Simulation summary

Ru4Co5Ir3 (space group C2) by r2SCAN+rVV10 (remark: doubtful: it includes the strain energy of another functional's geometry) → alloy formation enthalpy from the Immm parent compounds RuCo$_{2}$ and RuIr$_{2}$ -7.837 meV per atom